DFT results

Calculations on Pd substituting for Ge in chalcopyrite CdGeP2 (space group I-42d) (25% Pd) with r²SCAN yield a calculated widest band gap in the vicinity of the Fermi level of 0.205 eV and a calculated HOMO-LUMO energy gap ΔEHL of 0.000 eV. Measurements on undoped CdGeP2 (chalcopyrite, I-42d) find a band gap of 1.72 eV.